Calculated properties

## monoclinic Cr2Ti2N5 [No. 12]
DFT-r2SCAN results
largest atomic moment: 2.00 μB
magnetisation: 0.00 T
lead of parallel spins over the best other order: -90 meV per magnetic atom

## cubic Mn8CoNi3Al4(210) surface [No. 215]
DFT-r2SCAN results
surface energy: 1.98 J/m²